DFT results

Q: What does r2SCAN, from the optical spectrum give for Mg2ZrN2 in P-3m1?
A: The intraband plasma frequency is 4.03 eV.

Q: What does Boltzmann equation in r2SCAN+U, with Ba's mass set to 300 give for triclinic Ba2Cu7(AsO4)6 in P-1 (temperature: 300, grain: 50, mass of: Ba, mass: 300.0) (remark: without scattering by spins)?
A: The orientation-averaged phonon thermal conductivity at 300 K from the Boltzmann transport equation using r²SCAN+U and a modified mass for one element is 1.72 W/mK, the phonon thermal conductivity κph in the best heat-conducting direction at 300 K with the mass of one atomic species altered (Boltzmann transport, r2SCAN with a Hubbard U correction) is 1.97 W/mK, the minimum over directions of the lattice thermal conductivity κl at 300 K from r2SCAN+U Boltzmann transport with mass substitution on one element is 1.46 W/mK, the lattice thermal conductivity anisotropy ratio κ_max/κ_min at 300 K (BTE, r2SCAN+U, one element's mass changed) is 1.35, the directionally averaged lattice thermal conductivity of the isotopically pure crystal at 300 K from the Boltzmann transport equation using r²SCAN+U, with an altered atomic mass for one element is 1.73 W/mK and the a-axis phonon thermal conductivity κph at T = 300 K (Boltzmann transport, r2SCAN with Hubbard U, one element's mass artificially changed) is 1.91 W/mK.

Q: What does r2SCAN meta-GGA give for TmCo2Ga3 in Cmcm?
A: The formation energy from the elements is -0.40 eV/atom.

Task: estimate the Boltzmann equation in r2SCAN+rVV10 result for rhombohedral Zn3BeS4 in R3m.
Answer: proportion of κL due to wave-like phonon tunnelling at 300 K (Boltzmann equation, r2SCAN) 1.70 %, lattice thermal conductivity anisotropy ratio κ_max/κ_min at 300 K (BTE, r2SCAN) 1.18, lowest directional κL at 300 K (r2SCAN, phonon BTE) 18.02 W/mK, mean relative phonon linewidth at 300 K (BTE, r2SCAN) 0.99 % and average κL at 300 K (BTE, r2SCAN) 20.17 W/mK